formula; space group; method; volume [Å³/atom]
PtRhSe2Cl2; P21/m; rev-vdW-DF2; 21.6
V2Be2O7; P-1, no. 2; r2SCAN+rVV10; 9.2